Calculated properties

Crystal & Symmetry & System & Theory & Remark & Result \\
\hline
AuCu I & - & r2SCAN-relaxed structure & GGA-PBEsol & the lattice has imaginary phonons at 295 K in one or more functionals & ballistic conductance per area (across the (001) plane) 0.879 ×10¹⁵ S/m²; ballistic conductance per area (across the (100) plane) 0.983 ×10¹⁵ S/m²; ballistic conductance per area (across the (110) plane) 0.927 ×10¹⁵ S/m²; ballistic conductance per area (across the (101) plane) 0.904 ×10¹⁵ S/m²; ballistic conductance per area (across the (111) plane) 0.950 ×10¹⁵ S/m² \\
orthorhombic GeIrY & Pnma & r2SCAN-relaxed structure, b < a < c & r²SCAN + spin-orbit coupling & - & ballistic conductance per area (across the (001) plane) 0.213 ×10¹⁵ S/m²; ballistic conductance per area (across the (100) plane) 0.196 ×10¹⁵ S/m²; ballistic conductance per area (across the (010) plane) 0.265 ×10¹⁵ S/m²; ballistic conductance per area (across the (110) plane) 0.250 ×10¹⁵ S/m²; ballistic conductance per area (across the (101) plane) 0.212 ×10¹⁵ S/m²; ballistic conductance per area (across the (011) plane) 0.273 ×10¹⁵ S/m² \\
LuPtGe & Pnma & r2SCAN structure, axes b < a < c & HSE & - & ballistic conductance per area (across the (001) plane) 0.319 ×10¹⁵ S/m²; ballistic conductance per area (across the (100) plane) 0.390 ×10¹⁵ S/m²; ballistic conductance per area (across the (010) plane) 0.554 ×10¹⁵ S/m²; ballistic conductance per area (across the (110) plane) 0.506 ×10¹⁵ S/m²; ballistic conductance per area (across the (101) plane) 0.365 ×10¹⁵ S/m²; ballistic conductance per area (across the (011) plane) 0.510 ×10¹⁵ S/m² \\
BaRu2Ge2 & Fddd & r2SCAN structure, axes a < b < c & r²SCAN + spin-orbit coupling & - & ballistic conductance per area (across the (001) plane) 0.0922 ×10¹⁵ S/m²; ballistic conductance per area (across the (100) plane) 0.141 ×10¹⁵ S/m²; ballistic conductance per area (across the (010) plane) 0.177 ×10¹⁵ S/m²; ballistic conductance per area (across the (110) plane) 0.145 ×10¹⁵ S/m²; ballistic conductance per area (across the (101) plane) 0.131 ×10¹⁵ S/m²; ballistic conductance per area (across the (011) plane) 0.148 ×10¹⁵ S/m² \\